First-principles data

DFT (PBEsol) run on tetragonal Al2 Ga1 P2 Sb1 (I-4m2, No. 119) finished: bulk modulus = 72 GPa
DFT-LDA run on monoclinic Cd2 O3 Zn1 (Cc, No. 9) finished: formation energy = -1.3 eV/atom
MACE-MPA-0+D3(BJ) (machine-learned potential) run on trigonal H6 Li2 O6 Pt1 (P-3, No. 147), (0001) plane strained biaxially by -2.25% (remark: without LO-TO splitting) finished: highest zone-center phonon frequency = 3307 cm-1
DFT (PBEsol) run on orthorhombic Ge3 Pd3 Ti2 V1 (Amm2, No. 38) (remark: not the ground state; doubtful; without LO-TO splitting) finished: highest zone-center phonon frequency = 274 cm-1
HSE06 hybrid DFT run on tetragonal Hf1 Zr4 (I4/m, No. 87) finished: formation energy = 0.1 eV/atom
HSE06 hybrid DFT run on orthorhombic Ag1 Mg1 Zn1 (Imma, No. 74) finished: density of states within about 0.2 eV of the Fermi level = 0.240 states/eV per atom
r2SCAN meta-GGA run on Li2PdGa (F-43m) finished: calculated band gap = 0.0 eV
HISS run on LaCuSb (I41md) finished: calculated band gap = 0.0 eV